Calculated properties

Calculations on trigonal ordered Cd0.125Zn0.875Se (P3m1) with DFT-HSE06 yield a calculated E_g of 2.0 eV. Calculations on tetragonal La2Zn5Al3 (P-4m2) with HISS+SOC yield a calculated E_g of 0.0 eV.